First-principles data

hybrid DFT (HSE06) gives AuGeTe₄ (#12) a theoretical bandgap energy of 0.00 eV.
HSE12s+SOC predicts that Mo₂HfCN₂ (#107) has a theoretical bandgap energy of 0.00 eV.
hybrid DFT (HSE06) gives ZnGeP2 (Pna21) a theoretical bandgap energy of 1.74 eV. In experiments on ZnGeP2 (chalcopyrite, I-42d), the band gap is 2.2 eV (298 K).
GW (G0W0 from HSE06) gives BaSeO₄ (#141) a theoretical bandgap energy of 7.53 eV.
HISS gives RhGe₂ (#140) a theoretical bandgap energy of 0.00 eV.
HISS gives AuSrSb (#194) a theoretical bandgap energy of 0.00 eV.
rev-vdW-DF2 gives AuHf₂C (#160) (in the Nb₂AuC lattice) a theoretical bandgap energy of 0.00 eV.
HSEsol+SOC gives PbIr (#63) a theoretical bandgap energy of 0.00 eV.
hybrid DFT (HSE06) predicts that AlN (P63/mmc) has a theoretical bandgap energy of 6.29 eV. Experimentally, AlN (2H, P63mc) has a band gap of 6.2 eV (300 K).
hybrid DFT (HSE06) gives KCsS (#131) (in the CsRbS lattice) a theoretical bandgap energy of 2.54 eV.
hybrid DFT (HSE06) predicts that BiInSr₂O₆ (#12) has a theoretical bandgap energy of 1.98 eV.
hybrid DFT (HSE06) predicts that LiK₂Sb (#216) has a theoretical bandgap energy of 1.65 eV.
hybrid DFT (HSE06) gives PbCoRuO₆ (#149) (8 GPa) (remark: doubtful) a theoretical bandgap energy of 1.17 eV.
r2SCAN-L gives AlGa₅N₆ (#156) a theoretical bandgap energy of 2.30 eV.
DFT (r2SCAN) predicts that zinc-blende CdS (F-43m) has a theoretical bandgap energy of 1.54 eV. Experimentally, CdS (F-43m) has a band gap of 2.42 eV (sphalerite, 298 K).
DFT (PBEsol) predicts that Sn₇Se₂Te₅ (#12) (in the Pb₇Se₂Te₅ lattice) has a theoretical bandgap energy of 0.00 eV.
vdW-DF2 gives ordered Ge₀.₅Si₂Sn₀.₅C₂ (#82) a theoretical bandgap energy of 1.43 eV.
DFT (PBEsol) predicts that B₄PAs₂Sb (#160) (ε_biax = +1% in the (112̄0) plane) has a theoretical bandgap energy of 0.35 eV.
hybrid DFT (HSE06) gives AuScTe₂ (#166) a theoretical bandgap energy of 1.11 eV.
vdW-DF-cx gives AuCuLaMg (#160) (in the MgLaPtAu lattice) a theoretical bandgap energy of 0.00 eV.
rVV10 predicts that ordered Ta₀.₇₅Nb₀.₂₅Se₂ (#166) has a theoretical bandgap energy of 0.00 eV.
r2SCAN+rVV10 predicts that SnI2 (P3m1) (+1.12% shear strain between [0001] and [1-100]) has a theoretical bandgap energy of 1.97 eV. Experiment gives unstrained SnI2 (C2/m) a band gap of 2.4 eV.
hybrid DFT (HSE06) gives SbNbO₄ (#88) a theoretical bandgap energy of 2.85 eV. As measured, SbNbO4 (Pna21) has a band gap of 3.1 eV (powder).
GW (G0W0 from r2SCAN) predicts that ordered Ge₀.₅Si₀.₅C (#115) has a theoretical bandgap energy of 2.39 eV.